DFT results

Within DFT (LDA), ordered Sc0.5Ga0.5N (P4/mmm) is found to have a ρ_calc of 5.804 g/cm³, a ⟨d_NN⟩ of 2.163 angstrom, an a-axis lattice constant of 3.059 angstrom, a cell length c of 4.363 angstrom and a mean distance between the gallium site and the 6 closest atoms of 2.169 angstrom.

SrIn2S4 (Cccm) (+4.5% shear strain between [010] and [100]) was studied in HSE06@PBE, where its calculated direct gap E_g,dir equals 3.041 eV.

C3 N1 Ti4 (Pm-3m) (-1.5% strain applied along the [001] axis) was studied in PET-MAD-S 1.6 (machine-learned potential), where its strain energy per atom equals 3.616 meV per atom and its uniaxial stress (tension positive) equals -7.862 GPa.

C5 Hf1 Si4 (P3m1) was studied in DFT (PBE), where its mean atomic volume equals 12 Å^3/atom.

Within DFT (PBEsol), a sheet of PtSe2 is found to have an a-axis lattice constant of 3.699 angstrom, a ⟨d_NN⟩ of 2.500 angstrom and a thickness d from the bottommost to the topmost atom of 2.599 angstrom.

Within DFT (LDA), wurtzite InP (P6_3mc) is found to have a bulk elastic modulus of 71 GPa. Measurements on InP (F-43m) find a bulk modulus of 72.47 GPa.

elpasolite-type Cs2AgInF6 (-1.5% strain applied along the [001] axis) was studied in DFT (r2SCAN) (remark: doubtful), where its hole effective mass m_h* harmonically averaged over directions equals 2.106 m₀.

Mo3 Nb1 S8 (Pmm2) was studied in r2SCAN+D3(BJ), where its distance from Mo to its farthest first-shell neighbor equals 2.410 angstrom.

ordered NiGe0.5Si0.5 (Pmm2) (+0.8% strain applied along the [100] axis) was studied in DFT (PBE), where its a-axis lattice constant equals 3.164 angstrom, its cell parameter along the b axis equals 3.311 angstrom, its cell length c equals 4.800 angstrom, its ρ_calc equals 7.203 g/cm³, its ⟨d_NN⟩ equals 2.367 angstrom and its smallest first-neighbour distance of silicon equals 2.335 angstrom.

Al1 In2 O6 Sc1 (P4/mmm) (lattice fixed to that of La2ScAlO6) was studied in DFT (PBEsol), where its near-Fermi-level density of states (DOS, window half-width ≈ 0.2 eV) equals 0.380 states/eV per atom.

Within CHGNet 0.3.0 (machine-learned potential), Ruddlesden-Popper Sr2SnO4 (I4/mmm) (under biaxial strain of +1% in the (001) plane) is found to have a mean atomic volume of 16 Å^3/atom.

Within MACE-MPA-0+D3(BJ) (machine-learned potential), ordered In0.5Ga0.5Te (P-6m2) is found to have a C44 of 12.98 GPa.

Within PET-OMat-S+D3(BJ) (machine-learned potential), Bi1 S1 Sb1 Te2 (R3m) is found to have a bulk elastic modulus of 39 GPa.

Within DFT (r2SCAN), hcp Ti (+2.25% strain applied along the [0001] axis) (remark: without LO-TO splitting) is found to have a top zone-centre optical mode of 164 cm⁻¹.

Within DFT (LDA), Pt2 S2 Se1 Te1 (Cm) (-1% strain applied along the [100] axis) is found to have a mean atomic volume of 19 Å^3/atom.

Within DFT (PBEsol), a two-dimensional (2D) nanosheet of Te2 W1 (+1% in-plane uniaxial strain perpendicular to the shortest lattice vector) is found to have an in-plane lateral strain of -0.380 %.